Simulation summary

When CaGd4O7 [P-1] is calculated with HSE06, the calculated minimum direct energy gap is 5.33 eV and the calculated band gap with SOC is 5.28 eV.